First-principles data

formula & system & method & remark & mean adsorption energy per O atom (O taken from gaseous H2O minus H2, negative if exothermic) [eV] \\
\hline
Cu(100) surface bearing a layer of atomic O & 5.1 O atoms/nm² & BEEF-vdW on rescaled rev-vdW-DF2 geometries & the same calculation in rev-vdW-DF2 missed its lab check on pure metals & 0.56 \\
a layer of atomic O on the Ru(0001) surface & 10.5 O atoms/nm² & RPBE on rescaled rev-vdW-DF2 geometries & the same calculation in rev-vdW-DF2 missed its lab check on pure metals & 0.22 \\